Computed values

When a substitutional Re impurity (Re$_{Si}$) in c-silicon (charge 0, spin 1/2, about D2d symmetry, nucleus: Si with 4 Si at 2.35 to 2.36 Å, 4.51 Å from the atom with the most spin, mean of 8 alike) is calculated with DD-PBE0 on HSE06 geometries (remark: a mean over unlike nuclei or directions), the site spin magnetisation (Voronoi-cell integration) is 0.001 electrons.